Calculated properties

[HSE06] PbTi3O7 (P21/m): calculated band gap = 4.57 eV
[r2SCAN+rVV10] Sr8Sb4SeS (#82): formation energy = -1.56 eV/atom
[r2SCAN] Ga3Al4 (R-3m): density = 4.51 g/cm³, energy above competing phases = 47 meV/atom, cohesive energy = 3.23 eV/atom, states at Fermi level = 0.37 per eV per atom
[r2SCAN] YMg3Rh (#11): volume = 21.8 Å³/atom
[r2SCAN] Ag2PtO3 (#8): density = 9.31 g/cm³, energy above competing phases = 21 meV/atom, cohesive energy = 3.68 eV/atom
[Boltzmann equation in the hybrid HSE06, with V's mass set to 180.9] LiCu2VS4 (#111), temperature: 300, mass of: V, mass: 180.9: share of the lattice thermal conductivity that is tunnelling between modes at 300 K by the Boltzmann equation in HSE06, with one element's mass changed = 1.09 %, share of the heat-carrying phonons' scattering that is by four-phonon collisions at 300 K by the Boltzmann equation in HSE06, with one element's mass changed = 16.0 %, free path beyond which half of the heat is carried at 300 K by the Boltzmann equation in HSE06, with one element's mass changed = 103.0 nm, lattice thermal conductivity along a at 300 K by the Boltzmann equation in HSE06, with one element's mass changed = 9.34 W/(m K), lattice thermal conductivity along b at 300 K by the Boltzmann equation in HSE06, with one element's mass changed = 9.34 W/(m K), lattice thermal conductivity along c at 300 K by the Boltzmann equation in HSE06, with one element's mass changed = 3.19 W/(m K)
[r2SCAN with the coupling to phonons] Ti4VMo3C8 (#166): Sommerfeld coefficient γ in r2SCAN = 24.27 mJ/(mol K²)
[HSE06] PdPtSe2 (#166): net magnetic moment = 0.00 μB/atom
[HSE06] TiRuTe (#216): calculated band gap = 1.67 eV
[r2SCAN+rVV10] Hf2Nb2Te (#129): bulk modulus = 66 GPa
[r2SCAN] Sc4Ti3O12 (#2): lattice thermal conductivity in its best direction at 300 K by the Boltzmann equation in r2SCAN = 3.84 W/(m K)
[r2SCAN] Ag2InGaTe4 (#82): density = 5.84 g/cm³, energy above competing phases = 2 meV/atom, cohesive energy = 2.86 eV/atom
[r2SCAN, with independent particles] Hf2TiPt3Zn3 (#194), gap: HSE06: thickness for an optical density of 3 at 193 nm = 55 nm, film's refractive index n at 193 nm = 1.81, film's extinction coefficient k at 193 nm = 1.96
[r2SCAN+U] MnFeO2 (I-42d): calculated least direct gap = 0.16 eV
[r2SCAN] As2TeS2 (#34): shear modulus = 9 GPa, Young's modulus = 21 GPa
[isotropic Eliashberg theory in r2SCAN] Zr5O2 (#15): superconducting temperature by isotropic Eliashberg theory = 0.0 K